YIr2Al9 (space group I41/amd) was studied in r²SCAN, where its mean Bader basin volume (Y) equals 17.0 Å³, its mean Bader basin volume (Ir) equals 39.7 Å³ and its mean Bader basin volume (Al) equals 11.1 Å³.

Within r²SCAN, Sc4FePd (space group C2/c) is found to have a mean Bader basin volume (Sc) of 14.5 Å³, a mean Bader basin volume (Fe) of 27.1 Å³ and a mean Bader basin volume (Pd) of 37.0 Å³.

SmCo12B6 (space group R-3m) was studied in r²SCAN, where its mean Bader basin volume (Sm) equals 16.8 Å³, its mean Bader basin volume (Co) equals 10.3 Å³ and its mean Bader basin volume (B) equals 7.8 Å³.

Within r²SCAN, AgGaSeS (space group I212121) is found to have a mean Bader basin volume (Ag) of 22.3 Å³, a mean Bader basin volume (Ga) of 13.6 Å³, a mean Bader basin volume (Se) of 30.2 Å³ and a mean Bader basin volume (S) of 26.2 Å³.

Within r2SCAN+rVV10, OsTc2O8 (space group P-3m1) is found to have a mean Bader basin volume (Os) of 12.0 Å³, a mean Bader basin volume (Tc) of 11.5 Å³ and a mean Bader basin volume (O) of 14.9 Å³.

SnSi23 (space group Pm-3n) was studied in r²SCAN, where its mean Bader basin volume (Sn) equals 22.6 Å³ and its mean Bader basin volume (Si) equals 21.3 Å³.

C15H17Br2FeN2O3 (space group P-1) was studied in r2SCAN+rVV10, where its mean Bader basin volume (N) equals 11.2 Å³, its mean Bader basin volume (H) equals 6.5 Å³, its mean Bader basin volume (Fe) equals 7.9 Å³, its mean Bader basin volume (C) equals 9.8 Å³, its mean Bader basin volume (O) equals 13.7 Å³ and its mean Bader basin volume (Br) equals 36.7 Å³.

Within r²SCAN, BaRhIn (space group P213) is found to have a mean Bader basin volume (Ba) of 30.0 Å³, a mean Bader basin volume (Rh) of 30.2 Å³ and a mean Bader basin volume (In) of 29.6 Å³.